crystal & system & functional & remark & result \\
\hline
aminated (001)-oriented monoclinic HfO2 with surface densities of 3.8 nm⁻² for bridging NH2 and 3.8 nm⁻² for bridging OH & Hf atom (bonded to 4 N, and to O and N of the surface) of intact adsorbed Hf(NMe2)4, coverage 0.95 per nm² & HSE06 ΔSCF on r2SCAN+rVV10 geometries & not checked against measurements; the surface is metastable, as it has a lower form; at best metastable, as a reacted form is lower; less sure for a transition metal in a compound & Hf 4f7/2 core-level binding energy shift relative to hafnium bonded to 4 nitrogen atoms in gas-phase tetrakis(dimethylamido)hafnium -0.28 eV \\
(101)-oriented α-cristobalite SiO2 with 4.9 × 10¹⁴ surface OCH3 groups/cm² & Hf atom (bonded to 4 Cl, and to 2 O of the surface) of intact adsorbed HfCl4, coverage 0.61 per nm² & r2SCAN ΔSCF on r2SCAN+rVV10 geometries & not checked against measurements; less sure for a transition metal in a compound & Hf 4f7/2 core-level shift with respect to Hf bound to 4 Cl atoms in gaseous HfCl4 -2.24 eV; ΔBE_initial(Hf 4f7/2) vs. Hf bonded to 4 Cl in HfCl4(g) -1.39 eV; final-state contribution to the Hf 4f7/2 core-level shift relative to Hf bonded to 4 Cl in gas-phase HfCl4 -0.85 eV \\
hydroxylated monoclinic ZrO2 (-111) facet with 4.5 μ-OH groups per nm² & Hf atom (bonded to 4 N, and to 2 O of the surface) of intact adsorbed Hf(NEtMe)4, coverage 0.75 per nm² & r2SCAN ΔSCF on r2SCAN+rVV10 geometries & not checked against measurements; at best metastable, as a reacted form is lower; a bond of the surface opens; less sure for a transition metal in a compound & chemical shift of the Hf 4f7/2 binding energy relative to hafnium bonded to 4 nitrogen atoms in gaseous tetrakis(ethylmethylamido)hafnium 0.13 eV; initial-state Hf 4f7/2 CLS referenced to Hf bonded to 4 N in Hf(NEtMe)4 vapor 1.13 eV; final-state effect on the Hf 4f7/2 core-level binding-energy shift relative to Hf bonded to 4 N in gas-phase tetrakis(ethylmethylamido)hafnium (TEMAH) -1.00 eV \\
AlN(10-10), with one F on each top Al and one H on each top N & Hf atom (bonded to 4 N, and to 2 F of the surface) of intact adsorbed Hf(NMe2)4, coverage 1.08 per nm² & PBEsol ΔSCF on r2SCAN+rVV10 geometries & not checked against measurements; less sure for a transition metal in a compound & Hf 4f7/2 core-level binding energy shift relative to hafnium bonded to 4 nitrogen atoms in gas-phase tetrakis(dimethylamido)hafnium 1.31 eV \\